Simulation summary

compound & symmetry & system & functional & result \\
\hline
Cu2PtY3Mg3 & P-62m & - & PBEsol & R(589 nm) 67.02 %; 589 nm refractive index 1.640; Im(ñ) at 589 nm 3.594; 193 nm refractive index 0.922; Im(ñ) at 193 nm 1.843 \\
AuPdPtMg & Pmmm & neutral gold vacancy defect, 32-atom host supercell, chemical potentials taken from the elemental phases & PBEsol & energy of formation 1.92 eV \\